HSE06-D3//r²SCAN+rVV10 predicts that adsorbed CF4 on Si(111):H with every surface Si site bearing one H (intact molecule, surface coverage 0.87 nm^-2) (remark: not checked against measurements) has an adsorbate binding energy Eb (more negative = stronger binding) of -0.11 eV.